Computed values

r2SCAN with HSE06 band edges run on cristobalite-type boron arsenate, N atom occupying an O lattice site, at the allowed chemical potentials that minimize its formation energy (remark: further charges may be stable) finished: midgap formation energy = 4.12 eV
r2SCAN+rVV10 with HSE06 band edges run on As₃Ga₄Sb [P-43m], Nd atom occupying a Ga lattice site, at the allowed chemical potentials that minimize its formation energy finished: midgap formation energy = 2.33 eV
r2SCAN with HSE06 band edges run on Bi₆O₂₀P₄Sr [P-1], interstitial O, at the allowed chemical potentials that minimize its formation energy finished: midgap formation energy = 2.21 eV
r2SCAN+rVV10 with HSE06 band edges run on BaIn₂Se₄ [Fddd], K atom occupying a Ba lattice site, 8b site (0.12, 0.12, 0.62), under growth conditions most favorable to the defect (remark: further charges may be stable) finished: midgap formation energy = 0.04 eV